Ni substituting for Al at the Σ7 (321)[-111] symmetric tilt grain boundary in CsCl-type NiAl, 1.09 solute atoms per nm²
functional: RPBE
remark: not checked against measurements
segregation energy relative to the equivalent site in bulk NiAl (negative if bound), most stable site: -0.46 eV